Computed values

At the r2SCAN+rVV10 level, InAgSeS (110) (space group I212121) (terminated by S over AgIn, from the bulk band edges) shows a CBM depth below vacuum of 5.19 eV.
According to DFT-HSE06, the (010) surface of Ag2SbBS4 (space group Pmn21) (ending in 2 Ag over 2 S, from the bulk band edges) has a CBM depth below vacuum of 4.03 eV.
At the r2SCAN+U level, the (10-12) surface of 4H-SrMnO3 (space group P63/mmc) (ending in half a plane of O over Mn, from the bulk band edges) shows a CBM depth below vacuum of 3.87 eV.
At the DFT-HSE06 level, NiMg7O8 (201) (space group P4/mmm) (terminated by a half layer of Mg2O2 over Mg2O2 and MgNiO2, from the bulk band edges) shows a CBM depth below vacuum of 0.45 eV.
At the DFT-r2SCAN level, the (110) surface of WSiO5 (space group C2/c) (ending in Si over 2 O, from the bulk band edges) shows a CBM depth below vacuum of 5.54 eV.
At the DFT-HSE06 level, Mn2BaF6 (10-10) (space group P-31m) (terminated by a half layer of BaF2 over Mn, from the bulk band edges) shows a CBM depth below vacuum of 1.72 eV.
At the DFT-HSE06 level, In3ZnAsTe4 (2-10) (space group P1) (terminated by ZnIn3AsTe3 over Te, from the bulk band edges) shows a CBM depth below vacuum of 4.12 eV.
According to DFT-r2SCAN, AlCo2Ta2Sb (101) (space group I-42d) (terminated by a half layer of Co over TaSb, Co and TaAl, from the bulk band edges) has a CBM depth below vacuum of 3.47 eV.
According to DFT-HSE06, silicon diselenide (110) (space group P21/c) (terminated by Se over Se and SiSe2, from the bulk band edges) has a CBM depth below vacuum of 3.51 eV.
According to DFT-r2SCAN, AlNiLa3S7 (11-20) (space group P63) (terminated by La over La, from the bulk band edges) has a CBM depth below vacuum of 2.53 eV.
At the r2SCAN+rVV10 level, KC6O3NH2Cl2 (010) (space group P-1) (terminated by O over H, from the bulk band edges) shows a CBM depth below vacuum of 4.00 eV.
According to DFT-HSE06, PtCeBa2O6 (111) (space group Fm-3m) (terminated by a half layer of Pt over BaO3, from the bulk band edges) has a CBM depth below vacuum of 2.19 eV.
According to DFT-r2SCAN, the (100) surface of Sr2CaBN3 (space group P4/mmm) (ending in half a plane of Sr2N over CaBN2, from the bulk band edges) (remark: The ionisation energy lies outside the usual range, so it may be wrong) has a CBM depth below vacuum of 0.14 eV.
At the DFT-HSE06 level, Ba4Si2Te5Se3 (100) (space group P1) (terminated by Te (out of TeSe) over Ba2SiTe2, from the bulk band edges) shows a CBM depth below vacuum of 3.54 eV.
According to DFT-r2SCAN, NiAg2Ba2O2Se2 (105) (space group I4/mmm) (terminated by a half layer of O over Ag, from the bulk band edges) has a CBM depth below vacuum of 3.55 eV.
In experiments on SnTe (cubic, Fm-3m), the electron affinity is 4.5 eV (298 K). According to DFT-HSE06, tin telluride (100) (space group Pnma) (terminated by Sn over Te, from the bulk band edges) has a CBM depth below vacuum of 3.90 eV.
At the DFT-HSE06 level, silver metasilicate (011) (space group P212121) (terminated by Ag over a half layer of Ag and O, from the bulk band edges) shows a CBM depth below vacuum of 3.25 eV.
At the DFT-r2SCAN level, AlGaAg2S4 (101) (space group I-4) (terminated by S over Al, from the bulk band edges) shows a CBM depth below vacuum of 4.27 eV.
At the DFT-r2SCAN level, the (101) surface of chalcopyrite AgGaS2 (space group I-42d) (ending in Ag over S, from the bulk band edges) shows a CBM depth below vacuum of 4.19 eV.
At the DFT-HSE06 level, AlGaAg2Te4 (110) (space group I-4) (terminated by Te over AgGa, from the bulk band edges) shows a CBM depth below vacuum of 3.86 eV.
At the DFT-r2SCAN level, the (310) surface of Ge3N4 (space group I-43d) (ending in Ge over 2 Ge, from the bulk band edges) shows a CBM depth below vacuum of 3.37 eV.
According to DFT-HSE06, hafnium trisulfide (010) (space group Cmcm) (terminated by 2 S over Hf, from the bulk band edges) has a CBM depth below vacuum of 4.61 eV.
At the DFT-HSE06 level, the (2-1-112) surface of SrMn(SeO4)2 (space group R-3) (ending in 2 O (out of SrMn(SeO4)2) over SrMnSe2O6 (out of SrMn(SeO4)2) and SrMn(SeO4)2, from the bulk band edges) shows a CBM depth below vacuum of 3.85 eV.
According to DFT-HSE06, CrCsP2O7 (100) (space group P21/c) (terminated by O over O, from the bulk band edges) has a CBM depth below vacuum of 3.06 eV.
At the r2SCAN+rVV10 level, Ba2GeSe4 (10-1) (space group P21/m) (terminated by Ba over Se, from the bulk band edges) shows a CBM depth below vacuum of 2.50 eV.
At the DFT-HSE06 level, MoSrF6 (0001) (space group R-3) (terminated by Sr over 3 F, from the bulk band edges) shows a CBM depth below vacuum of 3.77 eV.
According to DFT-r2SCAN, Ta4Li2O11 (10-14) (space group R-3c) (terminated by O (out of TaO2) over Li, TaO (out of TaO2) and O, from the bulk band edges) has a CBM depth below vacuum of 2.29 eV.
At the r2SCAN+rVV10 level, lutetium oxybromide (001) (space group P4/nmm) (terminated by Br over Lu, from the bulk band edges) shows a CBM depth below vacuum of 2.65 eV.
According to DFT-HSE06, ordered In0.5Ga1.5O3 (011) (space group P-1) (terminated by Ga over O, from the bulk band edges) has a CBM depth below vacuum of 5.34 eV.
At the DFT-r2SCAN level, lithium cuprate (103) (space group Immm) (terminated by Li over O, from the bulk band edges) shows a CBM depth below vacuum of 3.12 eV.
According to r2SCAN+rVV10, the (10-11) surface of BaCaAs2 (space group P-6m2) (ending in half a plane of As over Ba, from the bulk band edges) has a CBM depth below vacuum of 3.44 eV.
According to DFT-HSE06, Cu4Gd4Rb2S9 (001) (space group C2/m) (terminated by Cu over S, from the bulk band edges) has a CBM depth below vacuum of 3.51 eV.